Calculated properties

AgSrP (P63/mmc, hexagonal) / Boltzmann equation in r2SCAN / mean lattice thermal conductivity at 300 K by the Boltzmann equation in r2SCAN 3.79 W/(m K) / ratio of the lattice thermal conductivity in r2SCAN at 300 K in the best direction to that in the worst 1.2 / lattice thermal conductivity in r2SCAN at 300 K in the worst direction 3.26 W/(m K) / mean width of the phonons, as a share of their frequency, at 300 K by the Boltzmann equation in r2SCAN 1.3 %
Li2CdZnP2 (R3m) / Boltzmann equation in r2SCAN / mean lattice thermal conductivity at 300 K by the Boltzmann equation in r2SCAN 4.19 W/(m K) / ratio of the lattice thermal conductivity in r2SCAN at 300 K in the best direction to that in the worst 1.0 / lattice thermal conductivity in r2SCAN at 300 K in the worst direction 4.18 W/(m K) / mean width of the phonons, as a share of their frequency, at 300 K by the Boltzmann equation in r2SCAN 3.4 %